At the r2SCAN on HSE06 geometries level, a nearest-neighbor C_Si–V_Si pair in 4H-silicon carbide (P63mc) (4H polytype, charge -3, spin 1/2, on the hexagonal site of Si and the quasi-cubic site of Si, about Cs symmetry, nucleus: C with 4 Si at 1.87 to 1.91 Å, 2.91 Å from the atom with the most spin, mean of 2 alike) (remark: in a test radical the isotropic part was over 25% off the all-electron value) shows an isotropic ¹³C hyperfine coupling a of 24.2 MHz and an axial ¹³C hyperfine coupling b (A∥ = a + 2b) of 3.57 MHz.